First-principles data

We ran r2SCAN on silicon carbide (space group No. 194) (remark: doubtful: it includes the strain energy of another functional's geometry) and found that its heat of formation is 0.50 eV/atom. In the lab, SiC (phase not stated) shows a formation enthalpy of -65.3 kJ/mol (298 K).

We ran WC on γ′-Fe₄C (ferromagnetic) (remark: doubtful: it includes the strain energy of another functional's geometry) and found that its heat of formation is 0.09 eV/atom.

We ran PBE on MgMnPCl (space group No. 160) (remark: not the ground state; doubtful: it includes the strain energy of another functional's geometry) and found that its heat of formation is -0.62 eV/atom.

We ran MACE-MPA-0+D3(BJ) (machine-learned potential) on Mg₃ZnO₄ (space group No. 156) and found that its heat of formation is -2.52 eV/atom.